- strontium titanate (space group Amm2), under 6 GPa pressure: PBEsol lowest optical phonon at the zone centre (negative if imaginary) 86.15 cm⁻¹, mean electronic relative permittivity 6.307, long-wavelength refractive index (mean over directions) 2.511 [observed: SrTiO3 (Pm-3m) at ambient pressure: electronic permittivity = 6.2 (from n squared), refractive index = 2.409 (single crystal, at 589 nm)]
- MgSn$_{2}$TeO$_{6}$ (space group Fm-3m): SevenNet-l3i5 (machine-learned potential) lowest optical phonon at the zone centre (negative if imaginary) -182.4 cm⁻¹
- CaMnPb (space group P4/nmm): LDA (remark: not the ground state) lowest optical phonon at the zone centre (negative if imaginary) 53.75 cm⁻¹
- HfSSe, sheet, on the lattice of MoSSe: MACE-MPA-0 (machine-learned potential) lowest optical phonon at the zone centre (negative if imaginary) 68.60 cm⁻¹
- AlB5N4Sb2 (space group Cm): PET-OMAD-S (machine-learned potential) lowest optical phonon at the zone centre (negative if imaginary) 59.97 cm⁻¹
- Mo$_{3}$W$_{5}$N$_{8}$ (space group Cm): PET-OMat-S (machine-learned potential) lowest optical phonon at the zone centre (negative if imaginary) 79.89 cm⁻¹
- Hg$_{3}$Al$_{2}$S$_{6}$ (space group R3): SevenNet-l3i5 (machine-learned potential) lowest optical phonon at the zone centre (negative if imaginary) 23.35 cm⁻¹
- CdHgSTe (space group R3m): r2SCAN lowest optical phonon at the zone centre (negative if imaginary) 20.91 cm⁻¹
- CsRbF$_{2}$ (space group P4/mmm): SevenNet-l3i5+D3(BJ) (machine-learned potential) lowest optical phonon at the zone centre (negative if imaginary) -35.60 cm⁻¹
- TaNb3S8 (space group P2/m): SevenNet-l3i5 (machine-learned potential) lowest optical phonon at the zone centre (negative if imaginary) 37.13 cm⁻¹
- La$_{2}$PbHfO$_{6}$ (space group R-3): PBE+U lowest optical phonon at the zone centre (negative if imaginary) 72.49 cm⁻¹
- Ga$_{3}$P$_{2}$As (space group P3m1), +2.25% strain applied along the [0001] axis: GFN1-xTB (tight binding) lowest optical phonon at the zone centre (negative if imaginary) 55.15 cm⁻¹
- Ga$_{3}$AlN$_{4}$ (space group Amm2), +2% strain applied along the [010] axis: PBEsol lowest optical phonon at the zone centre (negative if imaginary) 135.0 cm⁻¹, mean electronic relative permittivity 5.586, long-wavelength refractive index (mean over directions) 2.363
- GaAlN$_{2}$ (space group P3m1), (0001) plane strained biaxially by +3%: PBEsol lowest optical phonon at the zone centre (negative if imaginary) 188.0 cm⁻¹
- magnesium iodide, sheet, uniaxial strain ε$_{yy}$ = -0.8%, y in-plane and ⊥ shortest lattice vector: MACE-MPA-0 (machine-learned potential) lowest optical phonon at the zone centre (negative if imaginary) 59.17 cm⁻¹
- GeSb7 (space group R3m): MACE-MPA-0 (machine-learned potential) lowest optical phonon at the zone centre (negative if imaginary) 46.53 cm⁻¹
- CSi$_{3}$ (space group P-4m2): PBE lowest optical phonon at the zone centre (negative if imaginary) 188.2 cm⁻¹
- tungsten ditelluride, sheet: PBE lowest optical phonon at the zone centre (negative if imaginary) 118.2 cm⁻¹
- Cs5Cl3Br2 (space group Cmmm): vdW-DF-cx lowest optical phonon at the zone centre (negative if imaginary) 30.17 cm⁻¹
- BaPbZr$_{2}$O$_{6}$ (space group I-42m): PBEsol lowest optical phonon at the zone centre (negative if imaginary) -75.62 cm⁻¹, mean electronic relative permittivity 5.837, long-wavelength refractive index (mean over directions) 2.416, birefringence (extraordinary less ordinary index) 0.033
- SnSi$_{4}$C$_{5}$ (space group P3m1), (0001) plane strained biaxially by -3.6%: PBE lowest optical phonon at the zone centre (negative if imaginary) 99.54 cm⁻¹
- ScInGa$_{2}$O$_{6}$ (space group P-3m1): MACE-MPA-0 (machine-learned potential) lowest optical phonon at the zone centre (negative if imaginary) 93.96 cm⁻¹
- GaBNAs (space group P-6m2), +1% strain applied along the [11-20] axis: LDA lowest optical phonon at the zone centre (negative if imaginary) 33.78 cm⁻¹
- LaMoSb$_{3}$ (space group Pbcm): SevenNet-l3i5 (machine-learned potential) lowest optical phonon at the zone centre (negative if imaginary) 28.50 cm⁻¹
- TaAl (space group P4/mmm), +1% strain applied along the [001] axis: PBE lowest optical phonon at the zone centre (negative if imaginary) 203.2 cm⁻¹
- Hf$_{2}$SnSiO$_{8}$ (space group I-4m2): PBEsol lowest optical phonon at the zone centre (negative if imaginary) 48.01 cm⁻¹, mean electronic relative permittivity 4.343, long-wavelength refractive index (mean over directions) 2.084, birefringence (extraordinary less ordinary index) 0.131
- MoMnO$_{4}$ (space group Cmmm): SevenNet-0 (machine-learned potential) (remark: doubtful: it relaxed to a cell whose proportions differ from the given one's by over 8%) lowest optical phonon at the zone centre (negative if imaginary) -89.89 cm⁻¹
- HfTiVN$_{3}$ (space group P3m1): PET-MAD-S 1.6 (machine-learned potential) lowest optical phonon at the zone centre (negative if imaginary) 123.1 cm⁻¹
- AgTe$_{2}$Se (space group I4/mmm): PBEsol lowest optical phonon at the zone centre (negative if imaginary) 24.16 cm⁻¹
- GeSi3 (space group R3m), +4.5% biaxial strain in the (0001) plane, other dimensions held: PBE lowest optical phonon at the zone centre (negative if imaginary) 97.36 cm⁻¹
- hexagonal lanthanum chloride: PET-MAD-S 1.6 (machine-learned potential) lowest optical phonon at the zone centre (negative if imaginary) 84.53 cm⁻¹
- Ta$_{3}$VO$_{10}$ (space group Pm): PET-OMAD-S (machine-learned potential) lowest optical phonon at the zone centre (negative if imaginary) -571.2 cm⁻¹